Calculated properties

tetragonal CoPt2Mo (P4/mmm) by HSE12s → density of states within about 0.2 eV of the Fermi level 0.322 states/eV per atom, spin polarisation near the Fermi level -2.48 %, largest spin moment on one atom 2.615 μB
rhombohedral Mo2GeSn (R-3m) by TM → density of states within about 0.2 eV of the Fermi level 0.821 states/eV per atom